Q: What does TASK on r2SCAN geometries give for bulk GaP (F-43m) in which Sn substitutes for 6.25% of the Ga (N_Sn = 1.5×10²¹ cm⁻³) (periodic array of neutral dopants, at the undoped r2SCAN lattice, no spin-orbit coupling) (remark: not checked against measurements)?
A: The dopant-induced VB edge shift (host-core reference) is -0.063 eV, the spectral weight retained by the valence band edge is 99 %, the Sn-projected weight of the valence-band edge is 1.5 %, the energy shift of the bottom of the conduction band on doping, with the cores of the host atoms lined up is -0.203 eV, the Bloch character retained by the conduction band edge is 80 % and the percentage contribution of tin to the conduction band minimum (CBM) is 13 %.

Q: What does HSE06 on r2SCAN geometries give for hexagonal GaN (P63mc) with B substituting for 2.78% of the Ga atoms (1.2×10²¹ cm⁻³) (periodic array of neutral dopants, at the undoped r2SCAN lattice, no spin-orbit coupling) (remark: not checked against measurements)?
A: The dopant-induced VB edge shift (host-core reference) is 0.026 eV, the spectral weight retained by the valence band edge is 96 %, the B-projected weight of the valence-band edge is 0.1 %, the energy shift of the bottom of the conduction band on doping, with the cores of the host atoms lined up is -0.035 eV, the Bloch character retained by the conduction band edge is 98 % and the percentage contribution of boron to the conduction band minimum (CBM) is 0.9 %.

Q: What does r2SCAN on r2SCAN+rVV10 geometries give for hexagonal 2H-MoTe2 (P63/mmc) with Te sites 2.08% occupied by I (5.4×10²⁰ dopants/cm³) (bulk layered crystal, periodic array of neutral dopants, at the undoped r2SCAN+rVV10 lattice, no spin-orbit coupling) (remark: not checked against measurements)?
A: The dopant-induced VB edge shift (host-core reference) is -0.020 eV, the spectral weight retained by the valence band edge is 99 %, the I-projected weight of the valence-band edge is 0.1 %, the energy shift of the bottom of the conduction band on doping, with the cores of the host atoms lined up is -0.047 eV, the Bloch character retained by the conduction band edge is 93 % and the percentage contribution of iodine to the conduction band minimum (CBM) is 1.7 %.

Q: What does LAK on r2SCAN geometries give for In-site-doped In2O3 (Ia-3) with [Bi]/([Bi] + [In]) = 3.12% (9.5×10²⁰ cm⁻³) (periodic array of neutral dopants, site beside 6 O, at the undoped r2SCAN lattice, site symmetry -3, no spin-orbit coupling) (remark: not checked against measurements; another form is close in energy, and other methods may prefer it)?
A: The dopant-induced VB edge shift (host-core reference) is -0.026 eV, the spectral weight retained by the valence band edge is 97 % and the Bi-projected weight of the valence-band edge is 0.2 %.

Task: estimate the TASK on r2SCAN geometries result for As-site-doped AlAs (F-43m) with 6.8×10²⁰ C atoms per cm³ (3.12% of that sublattice) (periodic array of neutral dopants, at the undoped r2SCAN lattice, no spin-orbit coupling) (remark: not checked against measurements).
Answer: dopant-induced VB edge shift (host-core reference) 0.074 eV, spectral weight retained by the valence band edge 98 %, C-projected weight of the valence-band edge 1.5 %, energy shift of the bottom of the conduction band on doping, with the cores of the host atoms lined up 0.038 eV, Bloch character retained by the conduction band edge 98 % and percentage contribution of carbon to the conduction band minimum (CBM) 1.1 %

Task: estimate the r2SCAN result for lead-doped Si3Ge (P-4m2) with [Pb_Si] = 1.5×10²¹ cm⁻³ (4.17% of that sublattice) (ordered alloy, periodic array of neutral dopants, site beside 2 Si and 2 Ge, at the undoped r2SCAN lattice, site symmetry mm2, no spin-orbit coupling) (remark: not checked against measurements; another form is close in energy, and other methods may prefer it).
Answer: dopant-induced VB edge shift (host-core reference) 0.104 eV, spectral weight retained by the valence band edge 91 %, Pb-projected weight of the valence-band edge 7.6 %, energy shift of the bottom of the conduction band on doping, with the cores of the host atoms lined up 0.019 eV, Bloch character retained by the conduction band edge 95 % and percentage contribution of lead to the conduction band minimum (CBM) 1.8 %

Task: estimate the TASK on r2SCAN geometries result for Fd-3m diamond doped to a level of 5.5×10²¹/cm³ by replacing 3.12% of its C with Al (periodic array of neutral dopants, at the undoped r2SCAN lattice, no spin-orbit coupling) (remark: not checked against measurements).
Answer: dopant-induced VB edge shift (host-core reference) 0.832 eV, spectral weight retained by the valence band edge 70 %, Al-projected weight of the valence-band edge 8.9 %, energy shift of the bottom of the conduction band on doping, with the cores of the host atoms lined up 0.232 eV, Bloch character retained by the conduction band edge 87 % and percentage contribution of aluminum to the conduction band minimum (CBM) 4.4 %

Task: estimate the TASK on r2SCAN geometries result for As-site-doped InAs (F-43m) with 5.6×10²⁰ P atoms per cm³ (3.12% of that sublattice) (periodic array of neutral dopants, at the undoped r2SCAN+rVV10 lattice, no spin-orbit coupling) (remark: not checked against measurements).
Answer: dopant-induced VB edge shift (host-core reference) -0.012 eV, spectral weight retained by the valence band edge 100 %, P-projected weight of the valence-band edge 1.9 %, energy shift of the bottom of the conduction band on doping, with the cores of the host atoms lined up 0.003 eV, Bloch character retained by the conduction band edge 100 % and percentage contribution of phosphorus to the conduction band minimum (CBM) 1.7 %

Q: What does r2SCAN give for ZnTe (F-43m) with Li on 6.25% of the Zn sites (1.1×10²¹ cm⁻³) (periodic array of neutral dopants, at the undoped r2SCAN+rVV10 lattice, no spin-orbit coupling) (remark: not checked against measurements)?
A: The dopant-induced VB edge shift (host-core reference) is 0.070 eV, the spectral weight retained by the valence band edge is 98 %, the Li-projected weight of the valence-band edge is 0.5 %, the energy shift of the bottom of the conduction band on doping, with the cores of the host atoms lined up is 0.164 eV, the Bloch character retained by the conduction band edge is 92 % and the percentage contribution of lithium to the conduction band minimum (CBM) is 0.3 %.

Q: What does HSE06 on r2SCAN geometries give for silicon-doped GaAlAs2 (P-4m2) with [Si_Al] = 1.4×10²¹ cm⁻³ (12.5% of that sublattice) (ordered alloy, periodic array of neutral dopants, at the undoped r2SCAN lattice, no spin-orbit coupling) (remark: not checked against measurements)?
A: The dopant-induced VB edge shift (host-core reference) is -0.064 eV, the spectral weight retained by the valence band edge is 99 %, the Si-projected weight of the valence-band edge is 0.8 %, the energy shift of the bottom of the conduction band on doping, with the cores of the host atoms lined up is -0.089 eV, the Bloch character retained by the conduction band edge is 98 % and the percentage contribution of silicon to the conduction band minimum (CBM) is 1.9 %.

Q: What does HSE06 on r2SCAN geometries give for iodine-doped SnO2 (space group P42/mnm) with 3.12% of the oxygen substituted (1.7×10²¹ dopant atoms/cm³) (periodic array of neutral dopants, at the undoped r2SCAN lattice, site symmetry m, no spin-orbit coupling) (remark: not checked against measurements; the host is distorted throughout the cell; another form is close in energy, and other methods may prefer it)?
A: The dopant-induced VB edge shift (host-core reference) is -0.201 eV, the spectral weight retained by the valence band edge is 72 %, the I-projected weight of the valence-band edge is 2.8 %, the energy shift of the bottom of the conduction band on doping, with the cores of the host atoms lined up is -0.112 eV, the Bloch character retained by the conduction band edge is 93 % and the percentage contribution of iodine to the conduction band minimum (CBM) is 3.1 %.

Q: What does r2SCAN give for In-site-doped InSb (F-43m) with 9.0×10²⁰ Si atoms per cm³ (6.25% of that sublattice) (periodic array of neutral dopants, at the undoped r2SCAN+rVV10 lattice, no spin-orbit coupling) (remark: not checked against measurements; the doped cell's gap is inverted)?
A: The dopant-induced VB edge shift (host-core reference) is -0.092 eV, the spectral weight retained by the valence band edge is 96 %, the Si-projected weight of the valence-band edge is 0.5 %, the energy shift of the bottom of the conduction band on doping, with the cores of the host atoms lined up is -0.253 eV, the Bloch character retained by the conduction band edge is 92 % and the percentage contribution of silicon to the conduction band minimum (CBM) is 4.0 %.

Task: estimate the LAK on r2SCAN+rVV10 geometries result for Br-doped γ-InSe (space group R3m), 3.12% Br on the Se sublattice, 5.3×10²⁰ cm⁻³ (bulk layered crystal, periodic array of neutral dopants, site beside 3 In (in its layer's upper half, along z), at the undoped r2SCAN+rVV10 lattice, site symmetry 3m, no spin-orbit coupling) (remark: not checked against measurements; another form is close in energy, and other methods may prefer it).
Answer: dopant-induced VB edge shift (host-core reference) -0.052 eV, spectral weight retained by the valence band edge 98 %, Br-projected weight of the valence-band edge 0.7 %, energy shift of the bottom of the conduction band on doping, with the cores of the host atoms lined up -0.071 eV, Bloch character retained by the conduction band edge 98 % and percentage contribution of bromine to the conduction band minimum (CBM) 1.4 %